With PET-OMat-S (machine-learned potential), we obtain for Pb3CdS2Se2 [R3m, No. 160] a formation energy of -0.53 eV/atom.

Calculations on SrCaOTe [P63mc] with DFT (r2SCAN) (remark: without LO-TO splitting) yield a highest zone-center phonon frequency of 556 cm-1.